Computed values

1. wurtzite GaN in P63mc, Co on Ga's site, charge +1, spin 5/2, about C3v symmetry, nucleus: Ga with 4 N at 1.94 to 1.95 Å, 4.51 Å from the atom with the most spin, mean of 3 alike: r2SCAN on HSE06 geometries ⁶⁹Ga quadrupole coupling constant -2.19 MHz, ∫(ρ↑ − ρ↓) dV over the atom's Voronoi cell 0.000 electrons